First-principles data

* Pt2Cu, (0001) film, about 13 Å thick: PBEsol a-axis lattice constant 2.710 Å, mean nearest-neighbour distance 2.619 Å, thickness t measured between outermost atomic centres 10.78 Å
* monoclinic Hf3Zr2SSe9 (Cm), two-dimensional structure, 1 layer: PET-OMat-S+D3(BJ) (machine-learned potential) cleavage energy Ecl 0.42 J/m²